Crystal, Symmetry, System, Functional, Remark, Result
FePSe, P21/c, p-type conduction, r2SCAN+SOC, "The undoped crystal's own electrons and holes change the coefficient by 10 μV/K or more up to 10¹⁹ per cm³ at 900 K, and the second set's often at heavier doping and lower temperature too. Those values, of which some even have their sign reversed, hang on the gap, and on giving electrons and holes the same relaxation time. r2SCAN usually makes a gap too narrow", Seebeck coefficient S at T = 900 K and doping concentration 1e+18 cm⁻³ -68 μV K⁻¹; Seebeck coefficient S at T = 900 K and doping concentration 1e+19 cm⁻³ 584 μV K⁻¹; Seebeck coefficient S at T = 900 K and doping concentration 1e+20 cm⁻³ 473 μV K⁻¹; Seebeck coefficient S at T = 900 K and doping concentration 1e+21 cm⁻³ 275 μV K⁻¹
NaSbF6, Fm-3m, -, r²SCAN, has imaginary modes, clamped-ion dielectric permittivity ε(∞) 1.71; refractive index (RI) 1.31; refractive index anisotropy (Δn) 0.000; optical reflectivity at photon energies below E_g 0.018; α_el 6.57 Å³ per formula unit; highest LO frequency of the IR-active modes 698 1/cm
LiLaO2, P21/c, -, r²SCAN, without LO-TO splitting, highest phonon wavenumber at q = 0 (without LO–TO splitting) 568 1/cm
BaSn2S3, P21/m, at 300 K, r2SCAN+rVV10, -, frequency ω at which the normalized cumulative κ_L of 100 nm grains reaches 50% 29 1/cm; frequency ω at which the normalized cumulative κ_L of 100 nm grains reaches 90% 87 1/cm
SrAs, P-62m, at 300 K, r2SCAN+rVV10, -, frequency ω at which the normalized cumulative κ_L of 100 nm grains reaches 50% 71 1/cm; frequency ω at which the normalized cumulative κ_L of 100 nm grains reaches 90% 127 1/cm
Ti(IO3)4, P-1, -, r²SCAN, -, highest LO frequency of the IR-active modes 877 1/cm
Gd3Au3Bi4, I-43d, -, r2SCAN+rVV10, -, maximum phonon frequency 149 1/cm; arithmetic mean of the phonon frequencies 87 1/cm; Debye temp. (from avg. phonon frequency) 168 K; largest phonon band gap 0 1/cm; ZPE 16.3 meV/atom; isochoric specific heat capacity (298 K) 0.129 J/g·K
CsGdZnSe3, Cmcm, -, r2SCAN+rVV10 and HSE06, -, highest LO frequency of the IR-active modes 244 1/cm